r²SCAN predicts that the (001) facet of orthorhombic N$_2$OZr$_6$ (space group #58) (Zr$_2$O-terminated, with Zr$_2$N beneath and, on the other side, Zr$_2$N-terminated, with Zr$_2$N beneath) has a mean E$_{surf}$ of 1.94 J m⁻² and an average isotropic surface stress (positive = tensile) of 1.0 N/m.
r²SCAN gives the (001) surface of La5AgZn4 (space group P4/mmm) (ending in La over Zn, La and Zn and, on the other side, ending in Ag over La) a mean E$_{surf}$ of 1.00 J m⁻² and an average isotropic surface stress (positive = tensile) of 1.0 N/m.
r²SCAN gives the (010) surface of Tb3MnB7 (space group Cmcm) (ending in 2 B over Tb and, on the other side, ending in 2 B over 2 Tb) a mean E$_{surf}$ of 1.83 J m⁻² and an average isotropic surface stress (positive = tensile) of 3.5 N/m.
r2SCAN+rVV10 predicts that the (0001) facet of rhombohedral copper gallium telluride (CuGaTe$_2$) (space group #160) (Cu-terminated, with Te beneath and, on the other side, Te-terminated, with Ga beneath) has a mean E$_{surf}$ of 0.30 J m⁻² and an average isotropic surface stress (positive = tensile) of 0.0 N/m.
r²SCAN gives the (001) facet of monoclinic Sr-Zn-Sn compound SrZn$_2$Sn$_2$ (space group #11) (terminated by half a layer of Sr, with Sn beneath and, on the other side, terminated by half a layer of Sr, with Zn beneath) a mean E$_{surf}$ of 0.95 J m⁻² and an average isotropic surface stress (positive = tensile) of 0.6 N/m.
r²SCAN gives the (0001) facet of rhombohedral vanadium gallium carbide (V$_5$Ga$_2$C$_3$) (space group #166) (Ga-terminated, with V, C and V beneath and, on the other side, V-terminated, with C beneath) a mean E$_{surf}$ of 2.40 J m⁻² and an average isotropic surface stress (positive = tensile) of 0.6 N/m.
r2SCAN+rVV10 gives the (101) facet of tetragonal cadmium indium tin arsenide (CdIn$_2$SnAs$_4$) (space group #121) (As-terminated, with In, As and Sn beneath and, on the other side, Cd-terminated, with As beneath) a mean E$_{surf}$ of 0.96 J m⁻² and an average isotropic surface stress (positive = tensile) of 0.6 N/m.
r²SCAN predicts that the (110) surface of V6Ni16Si7 (space group Fm-3m) (ending in V2Ni8Si3 over 2 Ni and, on the other side, ending in 2 Ni over 2 V, 2 Ni and 4 Si) has a mean E$_{surf}$ of 2.24 J m⁻² and an average isotropic surface stress (positive = tensile) of 2.5 N/m.